## amorphous ZnSnO₃, interstitial cobalt atom (Coᵢ), mean over sites
hybrid DFT (HSE06) results
remark: this method failed its lab check; a learned potential made the glass; often metastable
transition level above valence band (+4/+3): 0.10 eV
transition level below conduction band (+4/+3): 2.40 eV

## rhombohedral LaAlO₃, magnesium replacing aluminum (Mg_Al)
hybrid DFT (HSE06) results
transition level above valence band (+2/+1): 0.13 eV
transition level below conduction band (+2/+1): 5.34 eV
transition level above valence band (+1/0): 0.21 eV
transition level below conduction band (+1/0): 5.25 eV
transition level above valence band (0/-1): 0.30 eV
transition level below conduction band (0/-1): 5.17 eV

## YF₃ (P6₃/m), interstitial copper atom (Cuᵢ)
r2SCAN with HSE06 band edges results
remark: further charges may be stable
transition level above valence band (+3/+2): 1.18 eV

## InGaAs2 (I-42d), As on Ga's site
hybrid DFT (HSE06) results
remark: further charges may be stable
transition level above valence band (+2/+1): 0.49 eV
transition level below conduction band (+2/+1): 0.37 eV
transition level above valence band (+1/0): 0.84 eV
transition level below conduction band (+1/0): 0.02 eV

## ZnSnSbAs (Cc), zinc-site vacancy (V_Zn)
hybrid DFT (HSE06) results
remark: further charges may be stable
transition level above valence band (0/-2): 0.14 eV
transition level below conduction band (0/-2): 0.37 eV

## rock-salt PbTe (Fm3̄m), nitrogen replacing tellurium (N_Te)
hybrid DFT (HSE06) results
transition level above valence band (+2/-1): 0.15 eV
transition level below conduction band (+2/-1): 1.00 eV

## MgZnSe₂ (Pmn2₁), native magnesium interstitial (Mgᵢ)
r2SCAN+rVV10 with HSE06 band edges results
remark: further charges may be stable
transition level above valence band (+2/0): 1.93 eV
transition level below conduction band (+2/0): 1.08 eV

## alpha-TiNBr (Pmmn), Nb on Ti's site
r2SCAN+rVV10 with HSE06 band edges results
remark: further charges may be stable
transition level above valence band (+1/0): 1.59 eV

## BaNdGaO₄ (P2₁2₁2₁), gallium on the neodymium site (Ga_Nd)
r2SCAN with HSE06 band edges results
remark: 4f levels left out
transition level above valence band (0/-1): 3.66 eV
transition level below conduction band (0/-1): 1.81 eV
transition level above valence band (-1/-2): 3.66 eV
transition level below conduction band (-1/-2): 1.81 eV

## α-NaFeO2-type SrHfN₂ (R3̄m), strontium-site vacancy (V_Sr)
r2SCAN with HSE06 band edges results
remark: further charges may be stable
transition level above valence band (+4/+2): 0.24 eV
transition level below conduction band (+4/+2): 0.94 eV
transition level above valence band (+2/-2): 0.27 eV
transition level below conduction band (+2/-2): 0.92 eV

## Cu2 Mo1 Se4 (#111), samarium dopant on a copper site
DD-RSH-CAM results
remark: further charges may be stable; 4f levels left out
transition level above valence band (+1/0): 1.26 eV
transition level below conduction band (+1/0): 0.36 eV

## Al₂SbAs (P4̄m2), antimony on the aluminum site (Sb_Al)
DD-RSH-CAM results
transition level above valence band (+2/+1): 0.62 eV
transition level below conduction band (+2/+1): 0.82 eV
transition level above valence band (+1/0): 1.00 eV
transition level below conduction band (+1/0): 0.43 eV

## Ba2SrO3 (Immm), Cr on Sr's site
r2SCAN with HSE06 band edges results
transition level above valence band (+4/+3): 0.17 eV

## AgCu₂AsS₄ (I4̄2m), silicon replacing arsenic (Si_As)
hybrid DFT (HSE06) results
transition level above valence band (0/-1): 0.04 eV
transition level below conduction band (0/-1): 1.16 eV

## Ba2Si3O8 (P21/c), O vacancy, site 4e at 0.23 0.23 0.48
r2SCAN with HSE06 band edges results
remark: further charges may be stable
transition level above valence band (+1/0): 3.08 eV
transition level below conduction band (+1/0): 3.22 eV

## PtF₄ (Fdd2), sulfur replacing fluorine (S_F), site 16b at 0.12 0.09 0.26
hybrid DFT (HSE06) results
transition level above valence band (0/-1): 3.05 eV
transition level below conduction band (0/-1): 0.38 eV

## InAl₄Sb₅ (Imm2), antimony on the indium site (Sb_In)
DD-RSH-CAM results
transition level above valence band (-1/-2): 1.52 eV
transition level below conduction band (-1/-2): 0.11 eV

## BiAsSe₃ (P2₁/m), arsenic-site vacancy (V_As)
hybrid DFT (HSE06) results
remark: By its imaginary polar vibration the perfect crystal would distort at 0 K, and these numbers are for the undistorted form
transition level above valence band (+1/-3): 0.36 eV
transition level below conduction band (+1/-3): 0.38 eV

## LaCuSe2 (P21/c), interstitial H
DD-RSH-CAM results
transition level above valence band (+1/-1): 1.03 eV
transition level below conduction band (+1/-1): 0.88 eV

## SiAs₄Se₈ (F4̄3m), selenium on the silicon site (Se_Si)
hybrid DFT (HSE06) results
transition level above valence band (0/-2): 0.72 eV
transition level below conduction band (0/-2): 0.31 eV

## Cd₃ZnO₄ (Pmn2₁), oxygen-site vacancy (V_O), site 4b at 0.23 0.68 0.6
r2SCAN with HSE06 band edges results
remark: further charges may be stable
transition level above valence band (+2/+1): 1.26 eV
transition level below conduction band (+2/+1): 0.05 eV
transition level above valence band (+1/0): 1.27 eV
transition level below conduction band (+1/0): 0.03 eV

## Cu₂MgSiSe₂S₂ (Fmm2), vanadium replacing magnesium
DD-RSH-CAM results
transition level above valence band (+1/0): 0.33 eV

## stannite CuZn2InS4 (I-42m), Mn on Zn's site
DD-RSH-CAM results
transition level above valence band (+1/0): 0.72 eV
transition level below conduction band (+1/0): 1.98 eV

## Ca₄PdN₂ (Cmcm), phosphorus replacing nitrogen (P_N)
hybrid DFT (HSE06) results
transition level above valence band (+1/0): 0.23 eV
transition level below conduction band (+1/0): 0.53 eV